{"formula": "YAlO3", "sg": "Pnma", "case": "neutral Y vacancy, Y-rich", "xc": "r2SCAN", "energy of formation with atoms fixed at their unrelaxed positions [eV]": 15.21, "net moment change [Bohr magnetons]": 3}
{"formula": "cubic Ga8As7N", "sg": "F-43m, no. 216", "case": "neutral v_Ga, 16e site (0.61, 0.61, 0.61), under Ga-rich conditions", "xc": "r2SCAN", "energy of formation with atoms fixed at their unrelaxed positions [eV]": 3.74}
{"formula": "tetragonal Ga3AlP4", "sg": "I-42m, no. 121", "case": "neutral v_Ga, gallium-rich environment, lattice site 4d at (x, y, z) = (0, 0.5, 0.25)", "xc": "r2SCAN", "energy of formation with atoms fixed at their unrelaxed positions [eV]": 4.87, "net moment change [Bohr magnetons]": 3}
{"formula": "orthorhombic Li2Pr2Ge3", "sg": "Cmcm, no. 63", "case": "neutral v_Ge, Wyckoff site 8f, x = 0, y = 0.06, z = 0.57, Ge-rich chemical potential", "xc": "r2SCAN", "energy of formation with atoms fixed at their unrelaxed positions [eV]": 2.10}
{"formula": "triclinic Gd3Y5O12", "sg": "P1, no. 1", "case": "neutral v_Y, Wyckoff position 1a at (0.97, 0.18, 0.72), Y-rich limit", "xc": "r2SCAN", "energy of formation with atoms fixed at their unrelaxed positions [eV]": 15.52, "net moment change [Bohr magnetons]": -1}
{"formula": "rhombohedral gallium germanium telluride", "sg": "R-3m, no. 166", "case": "neutral v_Te, Te-rich regime", "xc": "r2SCAN+rVV10", "energy of formation with atoms fixed at their unrelaxed positions [eV]": 3.28, "net moment change [Bohr magnetons]": 0.0}
{"formula": "triclinic Hf7TiO16", "sg": "P1, no. 1", "case": "neutral v_O, Wyckoff position 1a at (0.59, 0.86, 0.24), O-rich limit", "xc": "r2SCAN", "energy of formation with atoms fixed at their unrelaxed positions [eV]": 6.24, "net moment change [Bohr magnetons]": 0.0}
{"formula": "Ba2Mg12Al5", "sg": "R-3m", "case": "neutral Al vacancy, site 9d at 0.5 0 0.5, Al-rich", "xc": "r2SCAN", "energy of formation with atoms fixed at their unrelaxed positions [eV]": 0.88}
{"formula": "orthorhombic Ca6Au5Ge", "sg": "Cmmm, no. 65", "case": "neutral v_Au, Wyck. 2b, frac. coords. 0.5 0 0, Au-rich environment", "xc": "r2SCAN", "energy of formation with atoms fixed at their unrelaxed positions [eV]": 1.30}
{"formula": "BN", "sg": "F-43m", "case": "neutral N vacancy, N-rich", "xc": "r2SCAN", "energy of formation with atoms fixed at their unrelaxed positions [eV]": 8.56, "net moment change [Bohr magnetons]": 1}
{"formula": "D022 HfGa3", "sg": "I4/mmm", "case": "neutral Ga vacancy, site 2b at 0 0 0.5, Ga-rich", "xc": "r2SCAN", "energy of formation with atoms fixed at their unrelaxed positions [eV]": 1.88}
{"formula": "hexagonal CaRh3B2", "sg": "P6/mmm, no. 191", "case": "neutral v_Ca, Ca-rich regime", "xc": "r2SCAN", "energy of formation with atoms fixed at their unrelaxed positions [eV]": 2.75, "net moment change [Bohr magnetons]": 0.0}
{"formula": "trigonal HfCu2P2", "sg": "P-3m1, no. 164", "case": "neutral v_Cu, Cu-rich regime", "xc": "r2SCAN", "energy of formation with atoms fixed at their unrelaxed positions [eV]": 0.35, "net moment change [Bohr magnetons]": 0.0}
{"formula": "SnV2O7", "sg": "Pa-3", "case": "neutral O vacancy, site 24d at 0.06 0.7 0.4, O-rich", "xc": "r2SCAN", "energy of formation with atoms fixed at their unrelaxed positions [eV]": 4.94, "net moment change [Bohr magnetons]": 0.0}
{"formula": "orthorhombic ScNiP", "sg": "Pnma, no. 62", "case": "neutral v_Sc, Sc-rich regime", "xc": "r2SCAN", "energy of formation with atoms fixed at their unrelaxed positions [eV]": 3.82, "net moment change [Bohr magnetons]": 0.0}
{"formula": "tetragonal Fe5B2P", "sg": "I4/mcm, no. 140", "case": "neutral v_Fe, 4c site (0, 0, 0), under Fe-rich conditions", "xc": "r2SCAN", "energy of formation with atoms fixed at their unrelaxed positions [eV]": 1.39, "net moment change [Bohr magnetons]": -3.2}
{"formula": "tetragonal YTiSi", "sg": "P4/nmm, no. 129", "case": "neutral v_Ti, Ti-rich regime", "xc": "r2SCAN", "energy of formation with atoms fixed at their unrelaxed positions [eV]": 2.85, "net moment change [Bohr magnetons]": 1}
{"formula": "Sc2Ni2Sn", "sg": "P4/mbm", "case": "neutral Ni vacancy, Ni-rich", "xc": "r2SCAN", "energy of formation with atoms fixed at their unrelaxed positions [eV]": 0.76, "net moment change [Bohr magnetons]": 0.0}
{"formula": "perovskite BiRhO3", "case": "neutral v_Rh, Rh-rich regime", "xc": "r2SCAN", "energy of formation with atoms fixed at their unrelaxed positions [eV]": 3.42}
{"formula": "orthorhombic BiInSe", "sg": "Pnma, no. 62", "case": "neutral v_Bi, Bi-rich regime", "xc": "r2SCAN+rVV10", "energy of formation with atoms fixed at their unrelaxed positions [eV]": 2.27, "net moment change [Bohr magnetons]": 1}
{"formula": "tetragonal strontium titanate", "sg": "P4mm, no. 99", "case": "neutral v_O, Wyck. 1b, frac. coords. 0.5 0.5 0.02, O-rich environment", "xc": "r2SCAN", "energy of formation with atoms fixed at their unrelaxed positions [eV]": 6.51, "net moment change [Bohr magnetons]": 0.0}
{"formula": "LiEr3Hg2", "sg": "Cmmm", "case": "neutral Er vacancy, site 4j at 0 0.17 0.5, Er-rich", "xc": "r2SCAN", "energy of formation with atoms fixed at their unrelaxed positions [eV]": 1.99}
{"formula": "hexagonal Mn2Ge", "sg": "P6_3/mmc, no. 194", "case": "neutral v_Mn, Wyckoff position 2c at (1/3, 2/3, 0.25), Mn-rich limit", "xc": "r2SCAN", "energy of formation with atoms fixed at their unrelaxed positions [eV]": 0.63, "net moment change [Bohr magnetons]": 4.2}
{"formula": "D022 tantalum trialuminide", "sg": "I4/mmm, no. 139", "case": "neutral v_Ta, Ta-rich regime", "xc": "r2SCAN", "energy of formation with atoms fixed at their unrelaxed positions [eV]": 2.26, "net moment change [Bohr magnetons]": 0.0}